{"compound": "isolated neutral Ar–Cd atom pair", "system": "lowest electronic state found, spin-unrestricted", "method": "scalar-relativistic ωB97M-V", "remark": "unlike r2SCAN's", "net number of unpaired spins (0.4 Å apart)": 2}
{"compound": "isolated neutral V–Lu atom pair", "system": "lowest electronic state found, spin-unrestricted", "method": "scalar-relativistic r2SCAN", "net number of unpaired spins (0.7 Å apart)": 0.00, "net number of unpaired spins (0.8 Å apart)": 2, "net number of unpaired spins (0.9 Å apart)": 2, "net number of unpaired spins (1 Å apart)": 2, "net number of unpaired spins (1.1 Å apart)": 2, "net number of unpaired spins (1.2 Å apart)": 2}
{"compound": "isolated neutral Ne–Si atom pair", "system": "lowest electronic state found, spin-unrestricted", "method": "scalar-relativistic Hartree-Fock", "remark": "unlike r2SCAN's", "net number of unpaired spins (0.1 Å apart)": 2, "net number of unpaired spins (0.125 Å apart)": 2}
{"compound": "isolated neutral C–Au atom pair", "system": "lowest electronic state found, spin-unrestricted", "method": "scalar-relativistic r2SCAN", "net number of unpaired spins (1.1 Å apart)": 1, "net number of unpaired spins (1.2 Å apart)": 1, "net number of unpaired spins (1.3 Å apart)": 1, "net number of unpaired spins (1.4 Å apart)": 1, "net number of unpaired spins (1.5 Å apart)": 1, "net number of unpaired spins (1.6 Å apart)": 1}
{"compound": "an isolated pair of neutral Kr and Ag atoms", "system": "lowest electronic state found, spin-unrestricted", "method": "scalar-relativistic CCSD(T)", "remark": "unlike r2SCAN's", "net number of unpaired spins (0.5 Å apart)": 1}
{"compound": "isolated neutral Se–Y atom pair", "system": "lowest electronic state found, spin-unrestricted", "method": "scalar-relativistic r2SCAN", "net number of unpaired spins (0.3 Å apart)": 1, "net number of unpaired spins (0.35 Å apart)": 1, "net number of unpaired spins (0.4 Å apart)": 1, "net number of unpaired spins (0.45 Å apart)": 1, "net number of unpaired spins (0.5 Å apart)": 1, "net number of unpaired spins (0.6 Å apart)": 1}
{"compound": "an isolated pair of neutral Sc and Mn atoms", "system": "lowest electronic state found, spin-unrestricted", "method": "scalar-relativistic Hartree-Fock", "remark": "unlike r2SCAN's", "net number of unpaired spins (1.1 Å apart)": 2, "net number of unpaired spins (1.2 Å apart)": 2, "net number of unpaired spins (1.5 Å apart)": 4, "net number of unpaired spins (1.6 Å apart)": 4, "net number of unpaired spins (1.8 Å apart)": 4, "net number of unpaired spins (2 Å apart)": 4}
{"compound": "isolated neutral N–I atom pair", "system": "lowest electronic state found, spin-unrestricted", "method": "scalar-relativistic Hartree-Fock", "remark": "unlike r2SCAN's", "net number of unpaired spins (0.6 Å apart)": 2}
{"compound": "isolated neutral Li–Tl atom pair", "system": "lowest electronic state found, spin-unrestricted", "method": "scalar-relativistic r2SCAN", "net number of unpaired spins (0.125 Å apart)": 2, "net number of unpaired spins (0.15 Å apart)": 2, "net number of unpaired spins (0.2 Å apart)": 2, "net number of unpaired spins (0.25 Å apart)": 2, "net number of unpaired spins (0.3 Å apart)": 2, "net number of unpaired spins (0.35 Å apart)": 2}
{"compound": "a free neutral Ne atom", "system": "lowest spin-unrestricted state found", "method": "scalar-relativistic r2SCAN", "net number of unpaired spins": 0.00, "highest occupied orbital energy [eV]": -13.97}
{"compound": "isolated neutral V–Y atom pair", "system": "lowest electronic state found, spin-unrestricted", "method": "scalar-relativistic r2SCAN", "remark": "spin-contaminated, so the true ground state's may differ", "net number of unpaired spins (2.2 Å apart)": 4}
{"compound": "isolated neutral B–Ta atom pair", "system": "lowest electronic state found, spin-unrestricted", "method": "scalar-relativistic r2SCAN", "remark": "spin-contaminated, so the true ground state's may differ", "net number of unpaired spins (0.25 Å apart)": 0.00, "net number of unpaired spins (0.3 Å apart)": 0.00, "net number of unpaired spins (0.35 Å apart)": 0.00, "net number of unpaired spins (0.7 Å apart)": 0.00, "net number of unpaired spins (0.8 Å apart)": 0.00}
{"compound": "isolated neutral Li–Au atom pair", "system": "lowest electronic state found, spin-unrestricted", "method": "scalar-relativistic r2SCAN", "net number of unpaired spins (1.5 Å apart)": 0.00, "net number of unpaired spins (1.6 Å apart)": 0.00, "net number of unpaired spins (1.8 Å apart)": 0.00}
{"compound": "isolated neutral N–Ga atom pair", "system": "lowest electronic state found, spin-unrestricted", "method": "scalar-relativistic r2SCAN", "net number of unpaired spins (0.9 Å apart)": 0.00, "net number of unpaired spins (1 Å apart)": 0.00, "net number of unpaired spins (1.1 Å apart)": 0.00, "net number of unpaired spins (1.2 Å apart)": 0.00, "net number of unpaired spins (1.3 Å apart)": 0.00, "net number of unpaired spins (1.4 Å apart)": 0.00}
{"compound": "an isolated pair of neutral F and Ar atoms", "system": "lowest electronic state found, spin-unrestricted", "method": "scalar-relativistic r2SCAN", "net number of unpaired spins (0.125 Å apart)": 3, "net number of unpaired spins (0.15 Å apart)": 3, "net number of unpaired spins (0.2 Å apart)": 3, "net number of unpaired spins (0.25 Å apart)": 3, "net number of unpaired spins (0.3 Å apart)": 3, "net number of unpaired spins (0.35 Å apart)": 1}
{"compound": "an isolated pair of neutral N and Zn atoms", "system": "lowest electronic state found, spin-unrestricted", "method": "scalar-relativistic r2SCAN", "net number of unpaired spins (0.9 Å apart)": 1, "net number of unpaired spins (1 Å apart)": 1, "net number of unpaired spins (1.1 Å apart)": 1, "net number of unpaired spins (1.2 Å apart)": 1, "net number of unpaired spins (1.3 Å apart)": 1, "net number of unpaired spins (1.4 Å apart)": 1}